First-principles data

Task: estimate the r²SCAN+rVV10 result for rhombohedral Zr16CuBr31 (space group R3m, No. 160).
Answer: E_form -1.43 eV atom⁻¹

Q: What does DFT (r2SCAN) give for TaAsO4 (space group Pmna)?
A: The magnetic moment per atom is 0.00 μB/atom.

Q: What does DFT (r2SCAN) give for the (10-10) facet of hexagonal TiAs (space group P63/mmc, No. 194)?
A: The work function φ is 4.38 eV.

Task: estimate the hybrid DFT (HSE06) result for monoclinic RuLa2LiO6 (space group P21/c, No. 14).
Answer: E_form -2.55 eV atom⁻¹

Task: estimate the G0W0 with spin-orbit coupling result for trigonal Be2B7N7Te2 (space group P3, No. 143).
Answer: calculated bandgap 3.01 eV

Q: What does DFT (r2SCAN) give for cubic BeCo2W (space group Fm-3m, No. 225)?
A: The magnetic moment per atom is 0.50 μB/atom.

Task: estimate the DFT (r2SCAN) result for monoclinic CdAg2SiTeS3 (space group Cm, No. 8).
Answer: magnetic moment per atom 0.00 μB/atom

Task: estimate the DFT (r2SCAN) result for Mn2Au3 (space group P4132).
Answer: maximum local magnetic moment 3.96 μ_B, magnetization 0.00 T, unsigned degree of spin polarisation at E_F 0.00 % and E(lowest non-FM order) − E(FM) -293 meV per magnetic atom